When a substitutional Mg impurity at the Al site paired with a substitutional Y impurity at the Al site in w-AlN (charge 0, spin 1/2, about Cs symmetry, nucleus: N with 3 Al at 1.85 to 1.88 Å and 1 Y at 2.14 Å, 3.7 Å from the atom with the most spin, mean of 2 alike) is calculated with r2SCAN on HSE06 geometries, the e²Qq/h (¹⁴N) is -0.99 MHz and the Voronoi spin population of the atom is 0.032 electrons.

When B on Si's site next to Si on N's site in β-Si3N4 (P63/m) (charge +1, spin 1/2, on the N site with 3 Si at a mean 1.73 Å, about C1 symmetry, nucleus: N with 1 B at 1.55 Å and 2 Si at 1.74 to 1.75 Å, 2.54 Å from the atom with the most spin) is calculated with r2SCAN on HSE06 geometries, the e²Qq/h (¹⁴N) is -1.93 MHz and the Voronoi spin population of the atom is 0.120 electrons.

When a substitutional F impurity at the O site paired with antisite O on the N sublattice in Si₂N₂O (#36) (charge +1, spin 1/2, about C1 symmetry, nucleus: N with 3 Si at 1.71 to 1.75 Å, 1.71 Å from the atom with the most spin) is calculated with r2SCAN on HSE06 geometries (remark: this charge is never the stable one), the e²Qq/h (¹⁴N) is -2.04 MHz and the Voronoi spin population of the atom is 0.051 electrons.

We ran r2SCAN on HSE06 geometries on a substitutional Rh impurity at the Ga site in wurtzite GaN (#186) (charge +1, spin 1/2, about C1 symmetry, nucleus: N with 3 Ga at 1.94 to 1.99 Å and 1 Rh at 1.98 Å, 1.98 Å from the atom with the most spin) and found that its e²Qq/h (¹⁴N) is 1.42 MHz and its Voronoi spin population of the atom is 0.126 electrons.

We ran r2SCAN on HSE06 geometries on a substitutional Al impurity at the B site paired with a substitutional Al impurity at the B site in hexagonal BN (at the measured lattice, charge +1, spin 1/2, about C2 symmetry, nucleus: N with 3 B at 1.43 to 1.47 Å, 2.42 Å from the atom with the most spin, mean of 2 alike) and found that its e²Qq/h (¹⁴N) is 0.57 MHz and its Voronoi spin population of the atom is 0.028 electrons.

We ran r2SCAN on HSE06 geometries on a substitutional F impurity at the O site paired with a substitutional N impurity at the O site in tetragonal rutile SnO₂ (charge +1, spin 1/2, about C2v symmetry, nucleus: N with 3 Sn at 2.09 to 2.15 Å, part of the defect and with the most spin) and found that its e²Qq/h (¹⁴N) is 3.91 MHz and its Voronoi spin population of the atom is 0.918 electrons.